First-principles data

Within derived from a search for surface states (r2SCAN), BaMg2BiSb (space group P3m1, no. 156) is found to have a semi-local surface gap normalised to the bulk value, E_g,surf/E_g,bulk of 100 %.
Within r²SCAN, beryllium aluminate (space group Fd-3m, no. 227) is found to have a formation energy of -3.2 eV per atom. Experiment gives BeAl2O4 (chrysoberyl, Pnma) a formation enthalpy of -2298.5 kJ/mol (298 K).
SrCdGeS4 (space group Ama2, no. 40) was studied in r2SCAN+U, scaled to measurement, where its r²SCAN+U emission energy E_em of Mn²⁺ equals 1.84 eV.
Within r2SCAN+rVV10, Au2ScGaO4 (space group P2/m, no. 10) is found to have a magnetization M of 0.0 μ_B/atom.
Within r2SCAN, GaAs with 40% GaP, doped with 10^16.87 cm⁻³ Be, grown at 720 °C with anion share 0.5 is found to have a log₁₀ of the valence-band hole concentration in cm⁻³ of 16.85, a log₁₀(solubility/cm⁻³) of 20.28 and a μ − μ_sat of -1.21 eV.
Within r²SCAN, ThCo2P2 (space group I4/mmm, no. 139) is found to have a formation energy of -1.0 eV per atom.
Within r²SCAN, yttrium oxycarbonate (space group Cm, no. 8) is found to have a D_calc of 4.65 g/cm^3, a ΔE vs. competing phases of 88 meV atom⁻¹ and a cohesive energy of the solid of 6.74 eV per atom.
KAc3P2Te2 (space group R-3m, no. 166) was studied in r2SCAN+rVV10, where its magnetization M equals 0.0 μ_B/atom.
Si: silicon with 1 B and 1 F added, and 3 Si removed, in charge state −1, structure 76610e was studied in PBEsol, where its energy difference ΔE with respect to the starting configuration equals -0.56 eV.
Within r²SCAN, the (021) surface of LaThN2 (space group Pmmn, no. 59) is found to have a surface energy of 1.1 J/m2.
The point defect V_N (q = 0) in KLaBe4N4 (space group I4/mcm, no. 140) (N-rich regime) was studied in r²SCAN, where its energy of formation equals 4.6 eV.
Within HSE06, with the vacuum from r2SCAN+rVV10, the (001) surface of TlZnGaS4 (space group I-4, no. 82) is found to have an ionization potential from the HSE06 hybrid functional of 5.60 eV and a depth of the HSE06 conduction band minimum below the vacuum level of 3.49 eV.